Formula  Symmetry  Case  Functional  Remark  Result
ferroelectric LiTaO3  R3c  interstitial Au  r2SCAN  the guest may have taken a host atom's site; this charge state isn't settled  QTAIM charge of the Au atom with the defect in the +3 charge state 1.20 e
2H-MoSe₂  P6₃/mmc, no. 194  Auᵢ  r2SCAN+rVV10  this charge state isn't settled  QTAIM charge of the Au atom with the defect in the -1 charge state -0.04 e
Al₇BN₈  Cm, no. 8  Au(Al), ordered alloy, Wyckoff position 4b, coordinated by 4 N at an average distance of 1.90 Å  r2SCAN  -  QTAIM charge of the Au atom with the defect in the +2 charge state 0.88 e; QTAIM charge of the Au atom with the defect in the +1 charge state 0.70 e; QTAIM charge of the Au atom with the defect in the 0 charge state 0.55 e; QTAIM charge of the Au atom with the defect in the -1 charge state 0.20 e; QTAIM charge of the Au atom with the defect in the -2 charge state -0.13 e